antipolar Pbca phase of HfO2 with Sc and Mo substituted on 6.25% and 3.12% of the cation sites, respectively, stress-free, one quasi-random Hf29Sc2MoO64 cell by r²SCAN+rVV10 → average Bader charge per Sc atom 2.14 e, average Bader charge per Hf atom 2.73 e, average Bader charge per Mo atom 2.86 e, average Bader charge per O atom -1.35 e
polar orthorhombic HfO2 (space group Pca2_1) with 6.25% of the cations replaced by Sc and 3.12% by W, stress-free, one quasi-random Hf29Sc2WO64 cell by r²SCAN+rVV10 → average Bader charge per Sc atom 2.13 e
monoclinic (P21/c) Hf0.5Zr0.5O2 with Sc on 9.38% of the cation sites and V on 9.38% of the cation sites, stress-free, one quasi-random Hf13Zr13Sc3V3O64 cell by r²SCAN+rVV10 → average Bader charge per Sc atom 2.12 e, average Bader charge per Hf atom 2.72 e, average Bader charge per Zr atom 2.68 e, average Bader charge per V atom 2.36 e, average Bader charge per O atom -1.31 e